First-principles data

1. β-Ga2O3 in C2/m, S on O's site next to a vacancy of Ga, charge 0, spin 1/2, on the Ga site with 4 O at a mean 1.84 Å and the O site with 3 Ga at a mean 1.87 Å, about C1 symmetry, nucleus: Ga with 6 O at 1.95 to 2.13 Å, 3.43 Å from the atom with the most spin: HSE06 (remark: a lower, rearranged state exists) C_Q(⁶⁹Ga) -18.4 MHz, η 0.36, Voronoi spin population of the atom -0.002 electrons, local s-channel spin population (PAW-sphere projection) -0.002 electrons, net p-electron spin within the atom's projector augmented-wave sphere -0.002 electrons
2. α-Al2O3 in R-3c, Ga on Al's site next to interstitial Cu, charge +3, spin 1, about C1 symmetry, nucleus: Ga with 6 O at 1.85 to 2.20 Å, part of the defect, 3.78 Å from the atom with the most spin: PBEsol on HSE06 geometries C_Q(⁶⁹Ga) 16.6 MHz, Voronoi spin population of the atom 0.003 electrons
3. indium gallium zinc oxide in #10, lithium–magnesium defect pair (Li_Zn–Mg_Zn), Ga and Zn ordered in rows, charge +1, spin 1, about Cs symmetry, nucleus: Ga with 4 O at 1.84 to 1.87 Å, 2.67 Å from the atom with the most spin, mean of 2 alike: DD-PBE0 on HSE06 geometries C_Q(⁶⁹Ga) 10.6 MHz, Voronoi spin population of the atom -0.004 electrons
4. wurtzite GaN in P63mc, Fe on Ga's site next to interstitial Be, charge +2, spin 5/2, about Cs symmetry, nucleus: Ga with 4 N at 1.94 to 1.96 Å, 3.22 Å from the atom with the most spin, mean of 2 alike: HSE06 C_Q(⁶⁹Ga) 5.17 MHz, η 0.55, Voronoi spin population of the atom 0.009 electrons, local s-channel spin population (PAW-sphere projection) 0.002 electrons, net p-electron spin within the atom's projector augmented-wave sphere 0.005 electrons, d-orbital spin population in the atom's PAW sphere 0.004 electrons
5. rutile tin(IV) oxide, gallium–antimony defect pair (Ga_Sn–Sb_Sn), charge +1, spin 1/2, about Cs symmetry, nucleus: Ga with 6 O at 1.96 to 2.16 Å, part of the defect, 2.16 Å from the atom with the most spin: PBEsol on HSE06 geometries C_Q(⁶⁹Ga) 17.6 MHz, Voronoi spin population of the atom -0.006 electrons